Simulation summary

Crystal & Space group & System & Theory & Theoretical lowest direct band-gap energy E$_{dir}$ [eV] \\
\hline
trigonal ordered Rb$_{0.5}$K$_{2.5}$P & P3m1, trigonal & (0001) biaxial strain, ε = -1.5% & DFT-PBEsol & 0.357 \\